{"formula": "ScInN2", "sg": "R-3m", "xc": "PET-OMAD-S (machine-learned potential)", "cell volume per atom [Å³ per atom]": 11.8}
{"formula": "3R-NbS₂", "xc": "rVV10", "lowest Γ-point phonon frequency excluding acoustic modes (imaginary reported as negative) [cm^-1]": 202.7}
{"formula": "Ag₂La₄O", "sg": "#139", "xc": "PBEsol", "lowest Γ-point phonon frequency excluding acoustic modes (imaginary reported as negative) [cm^-1]": 54.86}
{"formula": "MnSe", "sg": "Cmc21", "xc": "vdW-DF-C09", "maximum site-projected spin moment [Bohr magnetons]": 4.177}
{"formula": "CdCo₂Pt₈Zn", "sg": "#139", "case": "under 5 GPa pressure", "xc": "rev-vdW-DF2", "DOS within ~0.4 eV of E_F [states/eV per atom]": 0.855, "spin polarization near E_F [%]": -25.91, "maximum site-projected spin moment [Bohr magnetons]": 1.925}
{"formula": "CuNiZn2", "sg": "P4/mmm", "xc": "PBEsol", "lowest Γ-point phonon frequency excluding acoustic modes (imaginary reported as negative) [cm^-1]": 139.8, "phonon-limited basal-plane resistivity at 300 K [micro-ohm cm]": 5.834, "ρ_ph(300 K) along c [micro-ohm cm]": 5.050, "electron-phonon coupling parameter": 0.233, "average distance an electron travels between collisions at 300 K [nm]": 13.82}
{"formula": "Sc₂Te₃", "sg": "#15", "case": "under 4 GPa pressure", "xc": "PBEsol", "lowest Γ-point phonon frequency excluding acoustic modes (imaginary reported as negative) [cm^-1]": 43.01}
{"formula": "ZnAl4P4S", "sg": "R3m", "xc": "PBEsol", "remark": "without LO-TO splitting", "highest phonon wavenumber at q = 0 (without LO–TO splitting) [cm^-1]": 472}
{"formula": "Na2Pb2S3", "sg": "C2/m", "case": "-0.75% uniaxial strain along [001]", "xc": "r2SCAN", "E_strain [meV per atom]": 0.144, "axial stress under uniaxial loading (tensile positive) [GPa]": -0.210}
{"formula": "HfLa₂MgO₆", "sg": "#148", "xc": "HSE06+BSE", "remark": "doubtful", "E_b (lowest direct exciton) [eV]": 0.669, "E_X (lowest bright state) [eV]": 5.774, "refractive index at 589 nm including excitonic effects": 2.126}
{"formula": "HfNi₂Si₂", "sg": "#139", "case": "under 10 GPa pressure", "xc": "LDA", "cell volume per atom [Å³ per atom]": 12.4}
{"formula": "Al2NP", "sg": "P-4m2", "xc": "LDA", "single-crystal elastic constant C44 [GPa]": 87.04, "Hill-averaged Poisson ratio": 0.297, "Vickers hardness (empirical model) [GPa]": 9.200, "speed of sound (longitudinal, polycrystalline) [km s⁻¹]": 8.626, "shear sound speed (polycrystalline) [km s⁻¹]": 4.638, "Debye temperature from elastic wave velocities [K]": 632.2}
{"formula": "O", "sg": "#63", "xc": "DD-r²SCANH", "theoretical E_g (direct) [eV]": 2.365}
{"formula": "Al₂NbTi", "sg": "#225", "xc": "optB88-vdW", "average Fermi velocity [10⁵ m/s]": 3.418}
{"formula": "Al₂LiNaS₄", "sg": "#82", "case": "lattice fixed to that of LiAgAl₂S₄", "xc": "r2SCAN", "static k value": 6.1}
{"formula": "BaGeSrZn", "sg": "#160", "xc": "r2SCAN", "crystallographic density D_x [g/cm³]": 4.229, "avg. NN distance r_NN [Å]": 2.947, "lattice parameter a [Å]": 4.378, "cell parameter along the c axis [Å]": 25.76, "⟨d_NN⟩ (Ge site, 3-fold coordination) [Å]": 2.530}
{"formula": "CaK₄Se₂SnTe₂", "sg": "#6", "xc": "PET-OMat-S+D3(BJ) (machine-learned potential)", "remark": "without LO-TO splitting", "highest phonon wavenumber at q = 0 (without LO–TO splitting) [cm^-1]": 258}
{"formula": "ordered Mg₀.₈Zn₀.₂Se", "sg": "#87", "xc": "HSE06", "remark": "without LO-TO splitting", "highest phonon wavenumber at q = 0 (without LO–TO splitting) [cm^-1]": 235}
{"formula": "BiF₅N₂", "sg": "#71", "case": "lattice fixed to that of SbN₂F₅", "xc": "HSE06+D3(BJ)", "theoretical E_g (direct) [eV]": 4.965}
{"formula": "PbTe", "sg": "#194", "case": "-1.6% [11-20] uniaxial strain", "xc": "r2SCAN", "theoretical E_g (direct) [eV]": 0.498, "experiment": "unstrained PbTe (rocksalt, Fm-3m): smallest direct gap = 0.32 eV (300 K, direct)"}
{"formula": "HfSi₆W₂", "sg": "#21", "xc": "HSE06", "remark": "doubtful: the average over energy may be far from the value at the Fermi level itself, and can even change the other way", "DOS within ~0.2 eV of E_F [states/eV per atom]": 0.142}
{"formula": "CrF₆Zn", "sg": "#148", "case": "+2.4% [0001] uniaxial strain", "xc": "PBEsol", "lowest Γ-point phonon frequency excluding acoustic modes (imaginary reported as negative) [cm^-1]": 111.5}
{"formula": "ordered WSi₀.₅Ge₀.₅", "sg": "#10", "xc": "N12", "E_form [eV per atom]": 0.15}
{"formula": "Ga₂Se₃", "sg": "#109", "case": "biaxial ε_∥ = +2.4%, (001) plane", "xc": "PBEsol+D3(BJ)", "E_strain [meV per atom]": 6.780, "average of the two in-plane principal stresses (tension taken as positive) [GPa]": 1.713}